First-principles data

Q: What does MACE-MPA-0 (machine-learned potential) give for Ag₄GeSb₃Te₈ (R-3m)?
A: The C44 is 17.34 GPa and the Poisson's ratio (Hill) is 0.334.

Task: estimate the PET-OMAD-S (machine-learned potential) result for NbMo8 (I4/mmm).
Answer: C44 69.65 GPa, Poisson's ratio (Hill) 0.342, longitudinal wave speed c_L in a polycrystal 5.961 km s⁻¹, polycrystalline shear wave velocity 2.924 km s⁻¹ and Debye temperature from elastic constants 391.7 K